First-principles data

[DD-r2SCANH] antifluorite Na2Se [Fm-3m], As substituting for Se, 1 in 8: net spin moment of the cell = 1 μB, largest spin moment on one atom = 0.355 μB
[LDA] Mg2MnCl6, O substituting for Cl (next to 1 Mg and 2 Mn) in a sheet, 1 in 18: net spin moment of the cell = 14 μB, largest spin moment on one atom = 4.385 μB